First-principles data

monoclinic RbPdF4 (rubidium palladium fluoride) (space group C2/c) | r2SCAN meta-GGA | electron effective mass along b 1.8 mₑ | effective mass of electrons along the crystallographic c axis 1.9 mₑ | effective mass of electrons normal to the (100) plane 5.4 mₑ
orthorhombic ErPdGa2 intermetallic (space group Cmcm) | r2SCAN meta-GGA | Re(ε) at 633 nm -2.2 | imaginary part of the relative permittivity at 633 nm 18
trigonal ZrNb3Zn8 intermetallic (space group P3m1) | r2SCAN meta-GGA | cell volume per atom 15 Å³ per atom
orthorhombic ScTiNi2H6 (scandium titanium nickel hydride) (space group Amm2) | r2SCAN meta-GGA | D(EF) 0.31 per eV per atom